Computed values

1. Hf4NiPd (space group P4/mcc): r2SCAN meta-GGA ⟨V_Bader⟩(Hf) 18.1 Å3, ⟨V_Bader⟩(Ni) 18.2 Å3, ⟨V_Bader⟩(Pd) 21.2 Å3
2. Y5PSe4 (space group I4/mmm): r2SCAN meta-GGA ⟨V_Bader⟩(Y) 16.0 Å3, ⟨V_Bader⟩(P) 31.5 Å3, ⟨V_Bader⟩(Se) 31.5 Å3
3. ordered Ga1.5Al0.5O3 (space group R-3): r2SCAN meta-GGA ⟨V_Bader⟩(Ga) 7.0 Å3, ⟨V_Bader⟩(Al) 3.3 Å3, ⟨V_Bader⟩(O) 11.5 Å3
4. Fe2Al3Si (space group Fd-3m): r2SCAN meta-GGA ⟨V_Bader⟩(Fe) 20.1 Å3, ⟨V_Bader⟩(Al) 7.6 Å3, ⟨V_Bader⟩(Si) 14.2 Å3